At the ωB97M-V/SMD//B3LYP-D4 level, the aqueous oxidation of the Ge-Ge bond of GeH(SiH3)2-GeH3 (a cluster model of SiGe) by peracetic acid (concerted oxidation with 3 additional explicit waters, etchant concentration 1 mol L⁻¹) (remark: this method missed its lab check; probably too high, as this functional overestimates saddles with a long O-O bond) shows an electronic energy of the transition state relative to the separated reactants (2 Ge-O bonds form, Ge-Ge breaks and O-O breaks) of 104.5 kJ/mol.